Calculated properties

Task: estimate the DFT (r2SCAN) result for silicon-site gallium (GaSi) in 4H-silicon carbide (P6₃mc) (polytype: 4H, site: Si (hexagonal), charge: -1 e).
Answer: Ga off-site displacement Δr 0.00 Å